{"compound": "Ca5FePb3", "space_group": "P63/mcm", "method": "HSE06 hybrid DFT", "theoretical band gap [eV]": 0.00}
{"compound": "Cs5RbZnFeO5", "space_group": "Cm", "method": "HSE06 hybrid DFT", "theoretical band gap [eV]": 2.19}
{"compound": "La6Co2Ru", "space_group": "C2/m", "method": "r2SCAN meta-GGA", "theoretical band gap [eV]": 0.00}
{"compound": "C13H17NO", "space_group": "P21", "method": "HSE06 hybrid DFT", "theoretical band gap [eV]": 4.85}
{"compound": "FrKSnO3", "space_group": "C2/c", "method": "r2SCAN meta-GGA", "theoretical band gap [eV]": 2.51}
{"compound": "Tl2TiTeO6", "space_group": "R3", "method": "HSE06 hybrid DFT", "theoretical band gap [eV]": 2.08}
{"compound": "BaAg2Au4", "space_group": "I4/mmm", "method": "HSE06 hybrid DFT", "theoretical band gap [eV]": 0.00}
{"compound": "CsLiCuP", "space_group": "R3m", "method": "HSE06 hybrid DFT", "theoretical band gap [eV]": 0.22}